DFT results

Compound & Case & Theory & Remark & Zn 2p3/2 chemical shift referenced to the substrate's own Zn 2p3/2 line [eV] & Initial-state contribution to the Zn 2p3/2 core-level shift relative to the substrate peak [eV] \\
\hline
hydroxylated (0001) surface of wurtzite ZnO with 5.6 bridging OH groups per nm² & surface Zn atom (bonded to 3 O, and to O of the adsorbate; 1.4 Å below the adsorbate-free surface's top heavy atom) beside the adsorbed product of the step O-GaEt2* + H2O → O-GaEt(OH)* + C2H6 (earlier: GaEt3 binds at O-H and loses Et as C2H6), θ = 0.92 nm⁻² & r2SCAN ΔSCF on r2SCAN+rVV10 geometries & its lab check passed, but had no case like this; the slab has an unscreened polarization field; the slab's own field lowers the top's lines by roughly 0.2 eV against the substrate's; the product may have lower forms & -0.06 & -0.22 \\